First-principles data

According to LAK on r²SCAN geometries, an O atom (bonded to 1 In and 2 Ga; to 2 In and 2 Ga without the defect; 2.52 Å from the defect) at an O vacancy (charge +2; the missing O was bonded to 3 Ga; nearest metals Ga at 2.2 Å, Ga at 2.5 Å, Ga at 2.6 Å, Ga at 2.8 Å and Ga at 3.1 Å) in amorphous InGaO_x (In/Ga = 2/1) (remark: such values missed their lab check; a learned potential made the glass; the structure isn't a minimum in HSE06) has a ¹⁷O QCC (C_Q) of 4.83 MHz. At the HSE06 on r²SCAN geometries level, an O atom (bonded to 4 Zn; 3.55 Å from the defect) at an O vacancy (charge 0; the missing O was bonded to 2 Ga and 1 Zn; nearest metals Ga at 1.6 Å, Ga at 1.8 Å, Zn at 2.5 Å, Zn at 3.0 Å and Zn at 3.4 Å) in amorphous GaZnO_x (Ga/Zn = 1/5) (remark: such values missed their lab check; a learned potential made the glass) shows a ¹⁷O QCC (C_Q) of -1.64 MHz. According to LAK on r²SCAN geometries, an O atom (neighbours Ga at 1.82 Å (which has 4 O), Ga at 1.96 Å (3 O), In at 2.10 Å (5 O); 2.35 Å from the defect) at an O vacancy (charge 0; the missing O was bonded to 1 In and 2 Ga; nearest metals Ga at 1.5 Å, In at 1.9 Å, Ga at 2.4 Å, In at 3.2 Å and Ga at 3.6 Å) in amorphous InGaO_x (In/Ga = 1/2) (remark: such values missed their lab check; a learned potential made the glass) has a ¹⁷O QCC (C_Q) of 4.48 MHz and an EFG asymmetry parameter η of 0.27. According to LAK on r²SCAN geometries, an O atom (bonded to 4 In; 3.00 Å from the defect) at an O vacancy (charge 0; the missing O was bonded to 4 In; nearest metals In at 1.7 Å, In at 2.3 Å, In at 2.6 Å, In at 2.7 Å and Ga at 2.9 Å) in amorphous InGaO_x (In/Ga = 3/1) (remark: such values missed their lab check; a learned potential made the glass; it may ionize in a larger cell) has a ¹⁷O QCC (C_Q) of 2.74 MHz. According to r²SCAN, an O atom (bonded to 3 In and 1 Ga; 2.75 Å from the defect) at an O vacancy (charge +2; the missing O was bonded to 2 In and 1 Ga; nearest metals Ga at 2.3 Å, In at 2.5 Å, Zn at 2.6 Å, In at 2.9 Å and Zn at 3.2 Å) in a-InGaZnO4 obtained at a quenching rate of 3 K ps⁻¹ (remark: such values missed their lab check; a learned potential made the glass; includes a lasting rearrangement of the glass) has a ¹⁷O QCC (C_Q) of 2.83 MHz and an EFG asymmetry parameter η of 0.82. According to HSE06 on r²SCAN geometries, an O atom (bonded to 3 Ga; 3.69 Å from the defect) at interstitial H (charge +1; as a hydroxyl; nearest metals Ga at 2.3 Å, Ga at 2.4 Å, Ga at 2.4 Å, Ga at 2.5 Å and Ga at 2.9 Å) in Ga2O3 (amorphous) (remark: such values missed their lab check; a learned potential made the glass) has a ¹⁷O QCC (C_Q) of 5.95 MHz. At the LAK on r²SCAN geometries level, an O atom (bonded to 4 Ga at 1.89 to 2.27 Å) in amorphous In-Ga oxide (In:Ga = 1:5) (defect-free, quenched sample 5) (remark: such values missed their lab check; a learned potential made the glass; the sign means little, as η is near 1) shows a ¹⁷O QCC (C_Q) of 3.34 MHz. At the r²SCAN level, an O atom (bonded to 1 In, 1 Ga and 1 Zn; 3.36 Å from the defect) at interstitial H (charge -1; as H on metal; nearest metals In at 1.8 Å, In at 1.9 Å, Zn at 2.7 Å, Zn at 3.0 Å and In at 3.2 Å) in non-crystalline In–Ga–Zn oxide with [In]:[Ga]:[Zn] = 2:1:1 (remark: such values missed their lab check; a learned potential made the glass; usually not the lowest form at this charge) shows a ¹⁷O QCC (C_Q) of 4.21 MHz and an EFG asymmetry parameter η of 0.86. At the r²SCAN level, an O atom (bonded to 2 In, 1 Ga and 1 Zn; 3.24 Å from the defect) at interstitial H (charge -1; as H on metal; nearest metals In at 1.8 Å, In at 1.9 Å, Ga at 2.9 Å, Ga at 3.0 Å and Ga at 3.1 Å) in non-crystalline In–Ga–Zn oxide with [In]:[Ga]:[Zn] = 3:2:1 (remark: such values missed their lab check; a learned potential made the glass; usually not the lowest form at this charge; includes a lasting rearrangement of the glass) shows a ¹⁷O QCC (C_Q) of 1.28 MHz and an EFG asymmetry parameter η of 0.29. According to LAK on r²SCAN geometries, an O atom (bonded to 2 Ga and 1 Zn; 2.87 Å from the defect) at interstitial H (charge -1; as H on metal; nearest metals Ga at 1.5 Å, Ga at 3.3 Å, Zn at 3.3 Å, Ga at 3.3 Å and Ga at 3.4 Å) in amorphous Ga-Zn oxide (Ga:Zn = 2:1) (remark: such values missed their lab check; a learned potential made the glass; usually not the lowest form at this charge; includes a lasting rearrangement of the glass) has a ¹⁷O QCC (C_Q) of 4.99 MHz. At the r²SCAN level, an O atom (bonded to 1 In and 3 Zn; 3.22 Å from the defect) at an O vacancy (charge 0; the missing O was bonded to 2 In, 1 Ga and 1 Zn; nearest metals In at 1.7 Å, Zn at 1.9 Å, Ga at 2.1 Å, In at 2.7 Å and Zn at 3.7 Å) in non-crystalline In–Ga–Zn oxide with [In]:[Ga]:[Zn] = 2:1:3 (remark: such values missed their lab check; a learned potential made the glass) shows a ¹⁷O QCC (C_Q) of 2.31 MHz and an EFG asymmetry parameter η of 0.63. At the r²SCAN with semicore states level, an O atom (bonded to 4 In at 2.07 to 2.24 Å) in non-crystalline In–Ga–Zn oxide with [In]:[Ga]:[Zn] = 10:1:1 (quenched, defect-free, sample ID 7) (remark: such values missed their lab check; a learned potential made the glass) shows a ¹⁷O QCC (C_Q) of 2.19 MHz. At the r²SCAN with semicore states level, an O atom (bonded to 4 Zn at 1.92 to 2.04 Å) in amorphous GaZnO_x (Ga/Zn = 1/2) (quenched, defect-free, sample ID 7) (remark: such values missed their lab check; a learned potential made the glass) shows a ¹⁷O QCC (C_Q) of 3.17 MHz. According to r²SCAN with semicore states, an O atom (bonded to 2 In and 1 Ga at 1.87 to 2.15 Å) in amorphous In-Ga-Zn oxide (In:Ga:Zn = 2:3:1) (defect-free, quenched sample 6) (remark: such values missed their lab check; a learned potential made the glass) has a ¹⁷O QCC (C_Q) of 6.92 MHz. At the r²SCAN level, an O atom (bonded to 4 Zn; 3.76 Å from the defect) at interstitial H (charge +1; as a hydroxyl; nearest metals Zn at 2.3 Å, Zn at 2.4 Å, In at 2.5 Å, In at 2.7 Å and Zn at 2.9 Å) in amorphous InZnO_x (In/Zn = 1/5) (remark: such values missed their lab check; a learned potential made the glass) shows a ¹⁷O QCC (C_Q) of -1.88 MHz and an EFG asymmetry parameter η of 0.40. According to LAK on r²SCAN geometries, an O atom (of a hydroxyl; neighbours In at 2.23 Å (which has 5 O), In at 2.25 Å (5 O), In at 2.29 Å (6 O); H at 0.993 Å; 0.99 Å from the defect) at interstitial H (charge +1; as a hydroxyl; nearest metals Zn at 2.3 Å, In at 2.6 Å, In at 2.7 Å, In at 2.8 Å and In at 3.0 Å) in amorphous InZnO_x (In/Zn = 2/1) (remark: such values missed their lab check; a learned potential made the glass) has a ¹⁷O QCC (C_Q) of -5.22 MHz and an EFG asymmetry parameter η of 0.23. At the LAK on r²SCAN geometries level, an O atom (bonded to 3 In and 1 Ga; 3.42 Å from the defect) at an O vacancy (charge +2; the missing O was bonded to 3 Ga; nearest metals Ga at 2.0 Å, Ga at 2.2 Å, Ga at 2.3 Å, Ga at 3.2 Å and In at 3.5 Å) in amorphous InGaO_x (In/Ga = 1/1) (remark: such values missed their lab check; a learned potential made the glass) shows a ¹⁷O QCC (C_Q) of -1.90 MHz. According to r²SCAN, an O atom (bonded to 1 In and 2 Zn; 3.95 Å from the defect) at two interstitial H from a split H2 (charge 0; as one H on metal and a hydroxyl; the metals nearest to either H are Zn at 1.7 Å, Zn at 1.8 Å, Ga at 2.3 Å, Zn at 2.5 Å and In at 2.7 Å) in amorphous In-Ga-Zn oxide (In:Ga:Zn = 1:3:6) (remark: such values missed their lab check; a learned potential made the glass) has a ¹⁷O QCC (C_Q) of 1.89 MHz and an EFG asymmetry parameter η of 0.73. According to LAK on r²SCAN geometries, an O atom (bonded to 3 Ga; 3.19 Å from the defect) at an O vacancy holding one H (charge -1; as H on metal; the missing O was bonded to 1 In and 2 Ga; nearest metals In at 1.8 Å, Ga at 1.8 Å, Ga at 2.4 Å, Ga at 3.2 Å and Ga at 3.3 Å) in non-crystalline In–Ga–Zn oxide with [In]:[Ga]:[Zn] = 1:4:1 (remark: such values missed their lab check; a learned potential made the glass; metals trap two of the electrons, and in HSE06 such forms are almost never as stable as charge +1) has a ¹⁷O QCC (C_Q) of 3.39 MHz. According to r²SCAN, an O atom (bonded to 1 In and 3 Zn; 2.98 Å from the defect) at interstitial H (charge -1; as H on metal; nearest metals Zn at 1.6 Å, Zn at 1.8 Å, Zn at 2.5 Å, In at 2.9 Å and Zn at 3.3 Å) in amorphous InZnO_x (In/Zn = 1/2) (remark: such values missed their lab check; a learned potential made the glass; usually not the lowest form at this charge; the sign means little, as η is near 1) has a ¹⁷O QCC (C_Q) of -0.65 MHz and an EFG asymmetry parameter η of 0.95. At the r²SCAN level, an O atom (bonded to 2 In, 1 Ga and 1 Zn; 3.49 Å from the defect) at interstitial H (charge -1; as a hydroxyl; nearest metals Ga at 2.6 Å, In at 2.7 Å, In at 2.7 Å, Zn at 2.8 Å and Zn at 2.8 Å) in amorphous In-Ga-Zn oxide (In:Ga:Zn = 3:1:2) (remark: such values missed their lab check; a learned potential made the glass; metals trap two of the electrons, and in HSE06 such forms are almost never as stable as charge +1; includes a lasting rearrangement of the glass) shows a ¹⁷O QCC (C_Q) of 2.89 MHz and an EFG asymmetry parameter η of 0.38. According to LAK on r²SCAN geometries, an O atom (bonded to 1 Ga and 2 Zn; 2.71 Å from the defect) at an O vacancy with one H 2.1 Å away (charge -1; as H on metal; the missing O was bonded to 1 In and 3 Zn; the metals nearest to the vacant site are Zn at 1.6 Å, Zn at 1.9 Å, In at 2.0 Å, Zn at 2.7 Å and Zn at 3.3 Å) in amorphous In-Ga-Zn oxide (In:Ga:Zn = 3:1:1) (remark: such values missed their lab check; a learned potential made the glass; it may ionize in a larger cell; metals trap two of the electrons, and in HSE06 such forms are almost never as stable as charge +1; the sign means little, as η is near 1) has a ¹⁷O QCC (C_Q) of 4.08 MHz. At the HSE06 on r²SCAN geometries level, an O atom (bonded to 1 In, 2 Ga and 1 Zn; 2.82 Å from the defect) at interstitial H (charge -1; as a hydroxyl; nearest metals Ga at 2.3 Å, Zn at 2.5 Å, Zn at 3.0 Å, In at 3.2 Å and Zn at 3.4 Å) in amorphous In-Ga-Zn oxide (In:Ga:Zn = 1:3:2) (remark: such values missed their lab check; a learned potential made the glass; metals trap two of the electrons, and in HSE06 such forms are almost never as stable as charge +1; the sign means little, as η is near 1) shows a ¹⁷O QCC (C_Q) of 3.39 MHz. According to r²SCAN with semicore states, an O atom (bonded to 2 Ga and 1 Zn at 1.81 to 2.02 Å) in amorphous GaZnO_x (Ga/Zn = 5/1) (quenched, defect-free, sample ID 4) (remark: such values missed their lab check; a learned potential made the glass) has a ¹⁷O QCC (C_Q) of 5.31 MHz. At the LAK on r²SCAN geometries level, an O atom (bonded to 2 In and 2 Zn at 1.97 to 2.17 Å) in non-crystalline In–Ga–Zn oxide with [In]:[Ga]:[Zn] = 1:1:2 (quenched, defect-free, sample ID 7) (remark: such values missed their lab check; a learned potential made the glass; the sign means little, as η is near 1) shows a ¹⁷O QCC (C_Q) of -1.53 MHz. At the HSE06 on r²SCAN geometries level, an O atom (bonded to 3 In; 3.03 Å from the defect) at an O vacancy (charge 0; the missing O was bonded to 3 In; nearest metals In at 1.9 Å, In at 2.0 Å, In at 2.3 Å, In at 2.5 Å and In at 3.4 Å) in amorphous In2O3 (remark: such values missed their lab check; a learned potential made the glass; it may ionize in a larger cell; includes a lasting rearrangement of the glass) shows a ¹⁷O QCC (C_Q) of 4.29 MHz. According to LAK on r²SCAN geometries, an O atom (bonded to 2 In and 2 Zn; 2.27 Å from the defect) at an O vacancy holding two H (charge +2; as one H on metal and a hydroxyl; the missing O was bonded to 3 In; nearest metals In at 2.0 Å, In at 2.3 Å, In at 2.7 Å, Zn at 2.8 Å and In at 3.5 Å) in amorphous In-Zn oxide (In:Zn = 5:1) (remark: such values missed their lab check; a learned potential made the glass) has a ¹⁷O QCC (C_Q) of -1.20 MHz. At the LAK on r²SCAN geometries level, an O atom (bonded to 4 In; 3.19 Å from the defect) at an O vacancy (charge 0; the missing O was bonded to 2 In and 2 Zn; nearest metals Zn at 1.6 Å, Zn at 1.7 Å, In at 2.0 Å, In at 2.3 Å and Ga at 3.3 Å) in non-crystalline In–Ga–Zn oxide with [In]:[Ga]:[Zn] = 5:1:3 (remark: such values missed their lab check; a learned potential made the glass; the structure isn't a minimum in HSE06) shows a ¹⁷O QCC (C_Q) of 2.43 MHz. At the LAK on r²SCAN geometries level, an O atom (bonded to 4 In; 3.24 Å from the defect) at interstitial H (charge -1; as a hydroxyl; nearest metals In at 2.5 Å, In at 2.5 Å, In at 2.7 Å, Zn at 2.8 Å and In at 2.9 Å) in amorphous InZnO_x (In/Zn = 1/1) (remark: such values missed their lab check; a learned potential made the glass; it may ionize in a larger cell; metals trap two of the electrons, and in HSE06 such forms are almost never as stable as charge +1) shows a ¹⁷O QCC (C_Q) of 2.49 MHz. According to HSE06 on r²SCAN geometries, an O atom (bonded to 1 In and 2 Ga; to 3 Ga without the defect; 3.01 Å from the defect) at an O vacancy holding one H (charge +1; as H on metal; the missing O was bonded to 1 In and 2 Ga; nearest metals Ga at 1.8 Å, Ga at 2.2 Å, In at 3.3 Å, In at 3.4 Å and Ga at 3.5 Å) in non-crystalline In–Ga–Zn oxide with [In]:[Ga]:[Zn] = 1:2:1 (remark: such values missed their lab check; a learned potential made the glass) has a ¹⁷O QCC (C_Q) of 3.85 MHz. At the LAK on r²SCAN geometries level, an O atom (bonded to 1 In and 2 Zn; 2.79 Å from the defect) at an O vacancy (charge +2; the missing O was bonded to 3 In and 1 Ga; nearest metals In at 2.4 Å, In at 2.5 Å, Ga at 2.6 Å, In at 2.8 Å and Zn at 3.4 Å) in non-crystalline In–Ga–Zn oxide with [In]:[Ga]:[Zn] = 5:1:6 (remark: such values missed their lab check; a learned potential made the glass) shows a ¹⁷O QCC (C_Q) of 3.83 MHz.